First-principles data

Calculations on Ti2Rh3Cu (P-3m1) with HSE06 (remark: doubtful: it includes the strain energy of another functional's geometry) yield a formation energy of -0.9 eV per atom.
With PET-MAD-S 1.6 (machine-learned potential), we obtain for Zr6N5 (C2/m) a formation energy of -1.9 eV per atom.
With WC, we obtain for B2Si2Ge2AsP (P-4) (remark: doubtful: it includes the strain energy of another functional's geometry) a formation energy of 0.0 eV per atom.
With PBEsol, we obtain for Li2HgBr4 (I-4) a formation energy of -1.2 eV per atom.
Calculations on GaGe2Sb (I-42d) with LDA (remark: doubtful: it includes the strain energy of another functional's geometry) yield a formation energy of 0.0 eV per atom.
Calculations on SrAs2Se4 (P1) with TM yield a formation energy of -0.6 eV per atom.
Calculations on LaRhPdGa2 (P4/nmm) with PET-OMat-S (machine-learned potential) yield a formation energy of -0.8 eV per atom.
With MS1, we obtain for Ni7PdCu4Sn4 (Pmmm) (remark: doubtful: it includes the strain energy of another functional's geometry) a formation energy of -0.1 eV per atom.
With BLYP, we obtain for MgHfZrPd (P4mm) (remark: doubtful: it includes the strain energy of another functional's geometry) a formation energy of -0.4 eV per atom.
Calculations on YRu2 (P63/mmc) with PBEsol yield a formation energy of -0.3 eV per atom.
With HSE06, we obtain for TaPd8 (I4/mmm) (remark: doubtful: it includes the strain energy of another functional's geometry) a formation energy of -0.4 eV per atom.
Calculations on Sc5Bi3S (P63/mcm) with HSE06 yield a formation energy of -1.1 eV per atom.